Simulation summary

Q: What does r²SCAN+rVV10 give for the (20-21) face of NiAs-type niobium monosulfide (P63/mmc)?
A: The work function is 4.0 eV.

Q: What does a search for hops corrected in HSE06 (with a learned potential, which alone relaxed some or all structures) give for GdWO4Cl (C2/m)?
A: The migration barrier for interstitial Cu along the easiest path, by HSE06 is 0.692 eV.

Q: What does DFT-r2SCAN give for the (100) face of Sc6In2O (Fm-3m) (remark: on the Sc4O side of (100), next to Sc)?
A: The barrier to splitting adsorbed NH3 in r2SCAN is 0.72 eV, the energy of NH3's fragments side by side in r2SCAN is -2.78 eV and the transition-state energy for splitting NH3 in r2SCAN is -0.194 eV.

Task: estimate the r²SCAN+rVV10 result for Tb2FeRuSi2 (P-4m2).
Answer: volume 18 Å³ per atom

Q: What does DFT-r2SCAN give for a neutral O vacancy in ScMoO4 (Pbcn)?
A: The change of the net moment by a vacancy is 0.00 μB.

Q: What does r²SCAN+rVV10 give for HgCd3Se4 (P-43m)?
A: The density is 6.21 g/cm³, the energy above competing phases is 9 meV/atom and the cohesive energy is 2.54 eV/atom.

Q: What does DFT-r2SCAN give for the (100) face of Yb3AlO (Pm-3m) (remark: on the YbAl side of (100), next to Al and Yb)?
A: The energy of NH3's fragments side by side in r2SCAN is -1.56 eV.

Q: What does r²SCAN+U give for Mn3Cr2Si3O12 garnet?
A: The magnetic moment is 1.1 μB per atom.

Q: What does r²SCAN+rVV10 give for the (010) face of Mg2HgSe3 (Cc)?
A: The surface energy is 0.5 J/m².

Q: What does r²SCAN+U give for spinel nickel germanate?
A: The density is 6.03 g/cm³ and the energy above competing phases is -49 meV/atom.

Task: estimate the r²SCAN+rVV10 result for PdSnSe (P213).
Answer: formation energy -0.5 eV per atom

Q: What does DFT-r2SCAN give for the (110) face of Ba2Pd9Sb3 (C2/c)?
A: The work function is 3.3 eV.

Q: What does DFT-r2SCAN give for SrCu2O4 (I41/a)?
A: The bulk modulus is 123 GPa.

Task: estimate the the study of doping limits (r²SCAN, against HSE06's band edges) result for wurtzite magnesium telluride.
Answer: n-type doping limit below the conduction-band bottom -0.05 eV and p-type doping limit above the valence-band top 0.14 eV

Task: estimate the DFT-PBEsol result for Ce3AlN (Pm-3m).
Answer: formation energy -0.7 eV per atom

Q: What does DFT-PBEsol give for Ti3InC2 (P63/mmc)?
A: The formation energy is -0.8 eV per atom.

Q: What does r²SCAN+U give for MnPO4 (Pnma)?
A: The largest atomic moment is 3.30 μB, the magnetisation is 0.00 T and the lead of parallel spins over the best other order is -10 meV per magnetic atom.

Task: estimate the r²SCAN+rVV10 result for La2NiSb (Pnma).
Answer: density 6.90 g/cm³, energy above competing phases -19 meV/atom, cohesive energy 4.95 eV/atom and states at Fermi level 0.29 per eV per atom

Q: What does r²SCANh give for CaV4O9 (P4/n)?
A: The calculated least direct gap is 3.16 eV, the density is 3.75 g/cm³ and the energy above competing phases is 4 meV/atom.

Task: estimate the DFT-r2SCAN result for TiCd (P4/nmm).
Answer: largest atomic moment 0.53 μB, magnetisation 0.00 T, size of the spin polarisation at Fermi level 0.00 % and lead of parallel spins over the best other order -4 meV per magnetic atom

Q: What does r²SCAN+rVV10 give for In36OsTe17Se18 (Cm)?
A: The bulk modulus is 28 GPa.

Q: What does DFT-r2SCAN give for Bi2TeO6 (Cmce)?
A: The calculated band gap is 2.0 eV.

Task: estimate the DFT-HSE06 result for NdBrF2 (R-3m) (remark: 4f levels left out).
Answer: calculated band gap 6.2 eV

Task: estimate the r²SCAN+rVV10 result for the (116) face of ZrGa2 (I41/amd).
Answer: surface energy 1.6 J/m²

Task: estimate the DFT-HSE06 result for chalcopyrite magnesium silicon arsenide.
Answer: complexity factor of the holes in HSE06 0.9, hole mass in HSE06, in the lightest direction 0.25 mₑ, hole mass in HSE06, in the heaviest direction 0.53 mₑ, least vertical distance from the holes' band to the next, near its edge, in HSE06 0.19 eV, assured complexity factor of the holes in HSE06 0.9 and assured density-of-states mass of the holes in HSE06 0.36 mₑ

Q: What does r²SCAN+rVV10 give for Ba2Mg2P3 (C2/m)?
A: The volume is 26 Å³ per atom.

Task: estimate the r²SCAN+rVV10 result for the (100) face of In2AlN3 (Imm2).
Answer: ionization energy 5.3 eV

Task: estimate the DFT-r2SCAN result for Hf3TaN2 (P21/m).
Answer: density 14.01 g/cm³, energy above competing phases 71 meV/atom, cohesive energy 7.37 eV/atom and states at Fermi level 0.42 per eV per atom

Q: What does DFT-PBEsol give for the (0001) surface of VMoC (P3m1)?
A: The surface energy is 2.8 J/m².

Q: What does DD-r²SCANH with spin-orbit coupling give for CaZn2P2 (P-3m1)?
A: The excess of the least direct gap over the band gap by DD-r2SCANH is 0.37 eV.

Q: What does DFT-r2SCAN give for WNiB2 (Pnma)?
A: The density is 12.07 g/cm³, the energy above competing phases is 32 meV/atom, the cohesive energy is 6.59 eV/atom and the states at Fermi level is 0.22 per eV per atom.

Task: estimate the r²SCAN+rVV10 result for MgCdZn2S4 (I-42m).
Answer: density 3.83 g/cm³, energy above competing phases 32 meV/atom and cohesive energy 3.43 eV/atom